Simulation summary

RPBE-D3//r2SCAN+rVV10 predicts that SiH2Cl2 adsorbed on hydroxylated wurtzite ZnO(0001), with 5.6 bridging OH per nm² (coverage 0.92 per nm², intact) (remark: not checked against measurements; the slab has an unscreened polarization field; at best metastable, as a reacted form is lower in r2SCAN+rVV10; a bond of the surface opens) has an adsorption energy, negative when adsorption is favourable of -1.57 eV.
ωB97M-V//r2SCAN+rVV10 gives SiMe2(NMe2)2 adsorbed on fluorinated α-Al2O3(0001), with 15.3 bridging F per nm² (0.73 intact molecules per nm²) (remark: not checked against measurements) an adsorption energy, negative when adsorption is favourable of -0.53 eV.
r2SCAN+rVV10 gives EtNH2 adsorbed on bare Rh(111) (1.01 intact molecules per nm²) (remark: this method missed its lab check) an adsorption energy, negative when adsorption is favourable of -1.58 eV.
r2SCAN+rVV10//rev-vdW-DF2 predicts that a cyclo[CH(SiI₃)CHCHCHCH] ring adsorbed on the Si-terminated TiSi₂(111) surface (C54 structure) (remark: the same calculation in rev-vdW-DF2 missed its lab check) has a surface binding energy of the adsorbate, E_b (negative if bound) of -0.98 eV and a ΔE_f [HI(g)/SiH₄(g)/CH₄(g)/H₂(g) reference] of 3.51 eV.
r2SCAN+rVV10 predicts that acetone adsorbed on bare RuAl(110) (1.00 intact molecules per nm²) (remark: this method missed its lab check) has an adsorption energy, negative when adsorption is favourable of -1.48 eV.
RPBE-D3//r2SCAN+rVV10 gives HNMe2 adsorbed on amorphous SiO2 with 4.1 OH per nm² (0.69 intact molecules per nm²) (remark: the same calculation in r2SCAN+rVV10 missed its lab check; one small patch, and a learned potential made the glass; the surface is metastable, as it has a lower form; at best metastable, as a reacted form is lower in r2SCAN+rVV10) an adsorption energy, negative when adsorption is favourable of -0.97 eV.
r2SCAN+rVV10//rev-vdW-DF2 predicts that atomic F adsorbed on Al/Ir-terminated IrAl(110) (remark: the same calculation in rev-vdW-DF2 missed its lab check) has a surface binding energy of the adsorbate, E_b (negative if bound) of -4.27 eV and a formation energy referenced to gas-phase HF and H₂ of -0.60 eV.
r2SCAN+rVV10//rev-vdW-DF2 gives O₂* on O-precovered Ir(111), 5.8 O nm⁻² (A = 1.03 nm²) (remark: the same calculation in rev-vdW-DF2 missed its lab check on clean surfaces) a surface binding energy of the adsorbate, E_b (negative if bound) of -1.30 eV and an adsorption energy difference from the bare surface (positive if weaker) of 0.24 eV.
rev-vdW-DF2 predicts that RhCp(CO)2 adsorbed on Al/Rh-terminated RhAl(110) (remark: this method missed its lab check) has a surface binding energy of the adsorbate, E_b (negative if bound) of -2.64 eV and a formation energy ΔE_f with respect to solid rhodium and gaseous CH₄, H₂O and H₂ of 7.52 eV.
rev-vdW-DF2//r2SCAN+rVV10 gives Br₂ on Si(111) whose top Si atoms each carry one H (0.87 intact molecules per nm²) (remark: not checked against measurements; at best metastable, as a reacted form is lower in r2SCAN+rVV10) an adsorption energy, negative when adsorption is favourable of -0.34 eV.
ωB97M-V//r2SCAN+rVV10 gives RuCp2 adsorbed on amorphous Si3N4 with 4.3 NH2 and 4.3 NH per nm² (0.86 intact molecules per nm²) (remark: not checked against measurements; one small patch, and a learned potential made the glass; the surface is metastable, as it has a lower form) an adsorption energy, negative when adsorption is favourable of -0.87 eV.
rev-vdW-DF2 predicts that Pt(PF₃)₄ on the silicon-terminated PtSi(011) surface, Miller index referred to axes b < a < c (remark: this method missed its lab check) has a surface binding energy of the adsorbate, E_b (negative if bound) of -0.52 eV and a formation energy ΔE_f with respect to solid platinum and gaseous HF, PH₃ and H₂ of -7.78 eV.
r2SCAN+rVV10 gives (2,4-dimethylpentadienyl)(ethylcyclopentadienyl)ruthenium adsorbed on TiN(111), with a full layer of O in the places of the next N, and H on one O in three (1.08 intact molecules per nm²) (remark: not checked against measurements; an idealized termination) an adsorption energy, negative when adsorption is favourable of -1.30 eV.
RPBE-D3//r2SCAN+rVV10 gives AlCl3 adsorbed on GaN(10-10), with one OH on each top Ga and one H on each top N (coverage 1.01 per nm², intact) (remark: not checked against measurements; counts from the monomer, though the vapour can be largely dimers; at best metastable, as a reacted form is lower in r2SCAN+rVV10) an adsorption energy, negative when adsorption is favourable of -2.03 eV.
r2SCAN+rVV10 gives dicobalt hexacarbonyl tert-butylacetylene adsorbed on bare W(110) (0.67 intact molecules per nm²) (remark: this method missed its lab check; partly dissociated, with a bond stretched by over 18%) an adsorption energy, negative when adsorption is favourable of -8.56 eV.
r2SCAN+rVV10 gives Pt(MeCp)Me3 adsorbed on hydroxylated anatase TiO2(001), with 4.7 terminal OH per nm² (0.78 intact molecules per nm²) (remark: not checked against measurements; the real surface's reconstruction is left out) an adsorption energy, negative when adsorption is favourable of -0.77 eV.
r2SCAN+rVV10 predicts that iPrOH adsorbed on bare Cu2O(111) (0.81 intact molecules per nm²) has an adsorption energy, negative when adsorption is favourable of -1.41 eV.
rev-vdW-DF2 predicts that MoOCl₃* on Cl-precovered Mo(110), 5.3 Cl nm⁻² (A = 1.12 nm²) (remark: this method missed its lab check on clean surfaces; the layer rearranges into a higher form than its reference, and a lower one may exist; it may split as it lands) has a surface binding energy of the adsorbate, E_b (negative if bound) of -3.84 eV.
optB88-vdW//rev-vdW-DF2 predicts that Al(CH3CH(CH2)CH3)3 adsorbed on Al/Co-terminated CoAl(110) precovered with 3.8 CO per nm² (A = 1.6 nm²) (remark: the same calculation in rev-vdW-DF2 missed its lab check on clean surfaces; an adsorbed state may be short-lived; it may split as it lands) has a surface binding energy of the adsorbate, E_b (negative if bound) of -1.59 eV and an adsorption energy difference from the bare surface (positive if weaker) of 0.27 eV.
r2SCAN+rVV10 predicts that EtOH adsorbed on hydroxylated rutile SnO2(110), with 4.7 terminal OH and 4.7 bridging OH per nm² (0.78 intact molecules per nm²) (remark: not checked against measurements; depends on the slab's thickness) has an adsorption energy, negative when adsorption is favourable of -0.75 eV.
r2SCAN+rVV10//rev-vdW-DF2 predicts that SiH3OH adsorbed on Ru/Si-terminated CsCl-type RuSi(110) (remark: the same calculation in rev-vdW-DF2 missed its lab check) has a surface binding energy of the adsorbate, E_b (negative if bound) of -1.99 eV and an E_form (ref. H₂O(g), SiH₄(g), H₂(g)) of -2.67 eV.
RPBE-D3//r2SCAN+rVV10 gives H2S adsorbed on bare InP(110) (coverage 0.68 per nm², intact) (remark: the same calculation in r2SCAN+rVV10 missed its lab check) an adsorption energy, negative when adsorption is favourable of -0.75 eV.
RPBE-D3//r2SCAN+rVV10 gives SiH₂Cl₂ adsorbed on a-Si₂N₂O (1.7 NH₂ nm⁻², 3.4 OH nm⁻², 3.4 NH nm⁻²) (0.85 intact molecules per nm²) (remark: not checked against measurements; one small patch, and a learned potential made the glass; the surface is metastable, as it has a lower form) an adsorption energy, negative when adsorption is favourable of -0.51 eV.
vdW-DF2 gives SiMe3F adsorbed on Ru(0001), with a quarter layer of O in hcp hollows (2×2) (0.99 intact molecules per nm²) (remark: not checked against measurements) an adsorption energy, negative when adsorption is favourable of -0.63 eV.
r2SCAN+rVV10 gives C₂H₂ on hydroxylated monoclinic HfO₂(1̄11) with 2.3 terminal and 2.3 bridging OH per nm² (0.76 intact molecules per nm²) (remark: not checked against measurements; a bond of the surface opens) an adsorption energy, negative when adsorption is favourable of -0.72 eV.
rev-vdW-DF2 predicts that Ni(dmap)2 adsorbed on Ni-terminated δ-Ni2Si(100) (axes b < a < c) (dmap: 1-dimethylamino-2-propoxide) (remark: this method missed its lab check) has a surface binding energy of the adsorbate, E_b (negative if bound) of -2.64 eV and a formation energy relative to Ni(s), CH₄(g), H₂O(g), NH₃(g) and H₂(g) of 7.17 eV.
r2SCAN+rVV10 gives SiCl₄ on an initially clean (110) surface of IrO₂ (0.83 intact molecules per nm²) (remark: this method missed its lab check; the thin slab distorts; at best metastable, as a reacted form is lower in r2SCAN+rVV10) an adsorption energy, negative when adsorption is favourable of -1.77 eV.
r2SCAN+rVV10 gives OH adsorbate on the (010) face of fluorinated β-Ga₂O₃, 2.9 terminal F/nm² and 8.7 bridging F/nm² (0.73 intact molecules per nm²) (remark: not checked against measurements; the surface is metastable, as it has a lower form) an adsorption energy, negative when adsorption is favourable of -1.47 eV.
HSE06-D3//r2SCAN+rVV10 predicts that AlCl₃ on OH/H-terminated Ge(100)-(2×1), one of each per dimer, with the OH groups all on one side of the dimer row (0.78 intact molecules per nm²) (remark: not checked against measurements; counts from the monomer, though the vapour can be largely dimers) has an adsorption energy, negative when adsorption is favourable of -2.43 eV.
RPBE//rev-vdW-DF2 predicts that CH3OH adsorbed on Co(0001) (remark: the same calculation in rev-vdW-DF2 missed its lab check) has a surface binding energy of the adsorbate, E_b (negative if bound) of 0.00 eV and an E_form (ref. CH₄(g), H₂O(g), H₂(g)) of 1.29 eV.
r2SCAN+rVV10 predicts that Sb(SiMe3)3 adsorbed on bare Cu(111) (coverage 0.67 per nm², intact) (remark: this method missed its lab check) has an adsorption energy, negative when adsorption is favourable of -2.16 eV.
r2SCAN+rVV10//rev-vdW-DF2 predicts that MoO₂Cl on the Si-terminated (110) surface of Mo₃Si (remark: the same calculation in rev-vdW-DF2 missed its lab check) has a surface binding energy of the adsorbate, E_b (negative if bound) of -4.52 eV and a formation energy ΔE_f with respect to solid molybdenum and gaseous HCl, H₂O and H₂ of -2.57 eV.